First-principles data

DFT-PBE run on orthorhombic Co2Si2TiV [Pmn2_1], -1.5% biaxial strain in the (001) plane finished: distance from V to its farthest first-shell neighbor = 2.802 Å, perpendicular strain ε_⊥ along the (001) normal = 1.209 %
PET-OMat-S (machine-learned potential) run on HfTiNbN3 [P-3m1], +3% uniaxial strain along [0001] finished: V/N = 10.9 Å^3/atom